Calculated properties

* Cu(111) (clean) vs. a-SiO2 (4.1 OH nm⁻²), initial uptake of HfCl4 after the inhibitor bis(dimethylamino)dimethylsilane (100 Pa; a layer with a one-molecule gap in each cell wherever it stays), precursor pressure at the surface 10 Pa: transition-state theory on rev-vdW-DF2//r2SCAN+rVV10 (no better than guessing on published processes) (remark: this method missed its lab check on sticking probabilities; first steps on ideal surfaces, not a film's selectivity; one patch of a glass that a learned potential made; the limits are for a further step that takes 1 s or no time; the slab has a lower form; this approach missed its lab check on selectivity; uptake on SiO2 may be too high) lower limit of log10 of the uptake rate on Cu(111) over that on SiO2 (150 °C) -6.5, lower limit of log10 of the uptake rate on Cu(111) over that on SiO2 (250 °C) -7.4, upper limit of log10 of the uptake rate on Cu(111) over that on SiO2 (150 °C) 2.3, upper limit of log10 of the uptake rate on Cu(111) over that on SiO2 (250 °C) 2.8